| compound | case | theory | remark | E_B(Mo 3d5/2) (E_F = 0, calibrated to one experimental line) [eV] | Mo 3d5/2 CLS relative to the substrate component [eV] |
|---|---|---|---|---|---|
| Mo(110)-(2×1) with 0.5 ML of O in threefold hollow sites | surface Mo atom (bonded to O and 10 Mo, and to F of the adsorbate; 1.1 Å below the adsorbate-free surface's top heavy atom; one of 4 alike) beside reacted SF6 (split into F3S (on O) and 3 × F (on Mo)), coverage 0.89 × 10¹⁴ cm⁻² | PBEsol ΔSCF on r2SCAN+rVV10 geometries | its lab check passed, but had no case like this; other products may be lower | 228.28 | 0.38 |